DFT results

Calculations on trigonal NbTiMoS$_{6}$ in P3m1, trigonal (ε$_{biax}$ = +2% in the (0001) plane, all other strains zero) with r2SCAN+rVV10 (remark: doubtful: the average over energy may be far from the value at the Fermi level itself, and can even change the other way) yield a density of states within about 0.2 eV of the Fermi energy of 0.524 states/eV per atom. Calculations on MoPt5 in P4/mmm with PBEsol yield a density of states within about 0.2 eV of the Fermi energy of 1.204 states/eV per atom. Calculations on trigonal SnPt$_{2}$S$_{2}$Se$_{4}$ in P3m1, trigonal (+0.75% [0001] uniaxial strain) with rev-vdW-DF2 yield a density of states within about 0.2 eV of the Fermi energy of 0.134 states/eV per atom, an E(ε) − E(0) of 0.014 meV/atom and a uniaxial normal stress (compression negative) of 0.170 GPa. Calculations on tetragonal Ti$_{3}$Co$_{5}$Al$_{2}$ in P4/mmm, tetragonal with r2SCAN yield a density of states within about 0.2 eV of the Fermi energy of 0.354 states/eV per atom, a spin polarization around the Fermi energy of 80.37 % and a largest local spin magnetic moment μ$_{spin}$ of 1.308 μB. With r2SCAN, we obtain for orthorhombic MnOs$_{3}$Al$_{2}$ in Cmmm, orthorhombic (at p = 8 GPa) a density of states within about 0.2 eV of the Fermi energy of 0.509 states/eV per atom, a spin polarization around the Fermi energy of 8.04 % and a largest local spin magnetic moment μ$_{spin}$ of 2.732 μB. With LDA, we obtain for Sr4AuZn3 in Pmm2 a density of states within about 0.2 eV of the Fermi energy of 0.777 states/eV per atom. With MS2, we obtain for rhombohedral Ti$_{2}$RuCoSb$_{2}$ in R3m, rhombohedral a density of states within about 0.2 eV of the Fermi energy of 0.885 states/eV per atom. With AM05, we obtain for Rh2FeSe6 in C2/m (remark: doubtful: the average over energy may be far from the value at the Fermi level itself, and can even change the other way) a density of states within about 0.2 eV of the Fermi energy of 0.366 states/eV per atom. With PBEsol, we obtain for orthorhombic CaMg in Pnma, orthorhombic a density of states within about 0.2 eV of the Fermi energy of 0.718 states/eV per atom. With BLYP, we obtain for La2NiAl4Ge2 in I4/mmm (+2.4% biaxial strain in the (100) plane) a density of states within about 0.2 eV of the Fermi energy of 0.571 states/eV per atom. With HISS, we obtain for cubic Cu$_{3}$As (tricopper arsenide) in Pm-3n, cubic (remark: doubtful) a density of states within about 0.2 eV of the Fermi energy of 0.058 states/eV per atom. Calculations on V2Pd3 in I4/mmm (-3% uniaxial strain along [110]) with PBEsol yield a density of states within about 0.2 eV of the Fermi energy of 0.979 states/eV per atom, an E(ε) − E(0) of 5.224 meV/atom and a uniaxial normal stress (compression negative) of -3.733 GPa. Calculations on tetragonal Cr$_{2}$Rh$_{5}$Pt in I4/mmm, tetragonal with PBEsol yield a density of states within about 0.2 eV of the Fermi energy of 0.931 states/eV per atom, a spin polarization around the Fermi energy of 43.30 %, a largest local spin magnetic moment μ$_{spin}$ of 1.882 μB, a spin-orbit-induced magnetic anisotropy energy (positive for an easy axis) of 0.135 meV/atom and a K$_{u}$ of 1.629 MJ/m³. With MN15-L, we obtain for perovskite-type Mn$_{4}$C (remark: doubtful) a density of states within about 0.2 eV of the Fermi energy of 0.383 states/eV per atom, a spin polarization around the Fermi energy of 5.02 % and a largest local spin magnetic moment μ$_{spin}$ of 4.517 μB. Calculations on orthorhombic V$_{2}$Ga in Cmcm, orthorhombic with r2SCAN yield a density of states within about 0.2 eV of the Fermi energy of 0.685 states/eV per atom. Calculations on trigonal Ti$_{6}$Pb$_{2}$O in P-3m1, trigonal with HLE17 yield a density of states within about 0.2 eV of the Fermi energy of 1.089 states/eV per atom. Calculations on Ba2FeTaO6 in P4/mmm with GAM (remark: not the ground state) yield a density of states within about 0.2 eV of the Fermi energy of 0.184 states/eV per atom, a spin polarization around the Fermi energy of -71.99 % and a largest local spin magnetic moment μ$_{spin}$ of 3.847 μB. With HSE12, we obtain for Ta2N in P-31m (-2.4% uniaxial strain along [1-100]) a density of states within about 0.2 eV of the Fermi energy of 0.247 states/eV per atom and a uniaxial normal stress (compression negative) of -9.859 GPa. Calculations on tetragonal Sc$_{4}$BiSe$_{3}$ in I4/mmm, tetragonal with r2SCAN+D3(BJ)+SOC yield a density of states within about 0.2 eV of the Fermi energy of 0.516 states/eV per atom. Calculations on Nb3Ir in Pm-3n (-1% uniaxial strain along [111]) with r2SCAN yield a density of states within about 0.2 eV of the Fermi energy of 0.602 states/eV per atom, an E(ε) − E(0) of 1.326 meV/atom and a uniaxial normal stress (compression negative) of -2.320 GPa. Calculations on post-perovskite Fe2O3 in Cmcm with PBEsol yield a density of states within about 0.2 eV of the Fermi energy of 0.852 states/eV per atom, a spin polarization around the Fermi energy of -90.01 % and a largest local spin magnetic moment μ$_{spin}$ of 3.713 μB. Measurements on Fe2O3 (hematite, R-3c) find an ordered moment of 4.9 μB (for Fe, bulk). With r2SCAN, we obtain for rhombohedral Sc$_{2}$Ti$_{2}$Ir$_{3}$ in R-3m, rhombohedral a density of states within about 0.2 eV of the Fermi energy of 0.365 states/eV per atom. Calculations on trigonal TiPt$_{2}$S$_{2}$Se$_{4}$ in P3m1, trigonal with r2SCAN+D3(BJ) yield a density of states within about 0.2 eV of the Fermi energy of 0.210 states/eV per atom. Calculations on tetragonal AuCu$_{2}$Ag in P4/mmm, tetragonal with HSE06 yield a density of states within about 0.2 eV of the Fermi energy of 0.222 states/eV per atom, a ⟨v$_{F}$⟩ of 10.17 10⁵ m/s, a polycrystalline shear modulus in the Voigt-Reuss-Hill approximation of 31.51 GPa, a Young's modulus E in the Hill approximation of 86.96 GPa, an elastic stiffness coefficient c$_{11}$ of 161.4 GPa and an elastic stiffness coefficient c$_{12}$ of 87.00 GPa.